Simulation summary

Q: What does r2SCAN+rVV10 give for Zr2CuGe4 [Amm2, No. 38]?
A: The net moment is 0.0 μB per atom.

Task: estimate the r2SCAN result for Y2Cu5Al5 [Pmmm, No. 47].
Answer: net moment 0.0 μB per atom

Task: estimate the r2SCAN result for Ba2ThO4 [Pbam].
Answer: net moment 0.0 μB per atom

Q: What does r2SCAN give for CaBiVO5 [Pbca]?
A: The net moment is 0.0 μB per atom.

Task: estimate the HSE06+D3 result for AgCd2InS4 [Cm].
Answer: net moment 0.0 μB per atom

Q: What does r2SCAN give for Ta3VO8 [Cm, No. 8]?
A: The net moment is 0.0 μB per atom.

Q: What does r2SCAN give for Sc2Ni4Ga3 [Cmce, No. 64]?
A: The net moment is 0.0 μB per atom.

Q: What does r2SCAN give for Al48Ge11O94(CO2) [C2/m, No. 12]?
A: The net moment is 0.0 μB per atom.

Task: estimate the r2SCAN+U result for MnGe(BO3)2 [R-3, No. 148].
Answer: net moment 0.0 μB per atom

Q: What does r2SCAN give for Y2ReC2 [Pnma, No. 62]?
A: The net moment is 0.0 μB per atom.

Q: What does r2SCAN give for ScTaO4 [C2/m, No. 12]?
A: The net moment is 0.0 μB per atom.

Q: What does r2SCAN give for clinopyroxene NaInGe2O6?
A: The net moment is 0.0 μB per atom.